| formula | space group | functional | electronic DOS in a window of about ±0.4 eV centered on the Fermi energy [states/eV per atom] |
|---|---|---|---|
| C3Nb4TaV | P3m1, trigonal | r²SCAN+SOC | 0.410 |